DFT results

Q: What does r²SCAN+rVV10 give for a surface Ru atom (bonded to O and 9 Ru, and to Ru of the adsorbate; 1.1 Å below the adsorbate-free surface's top heavy atom; one of 2 alike) beside intact adsorbed (benzene)(1,3-cyclohexadiene)ruthenium on Ru(0001)-(2×2) with 0.25 ML of O in hcp sites (adsorbate coverage of 0.99 per nm²) (remark: partly dissociated, with a bond stretched by over 18%; at best metastable, as a reacted form is lower)?
A: The r(Ru-O) is 2.02 Å, the length of the shortest ruthenium–ruthenium bond is 2.56 Å, the longest Ru–Ru bond length is 2.86 Å and the Ru–Ru bond length to the adsorbate is 2.94 Å.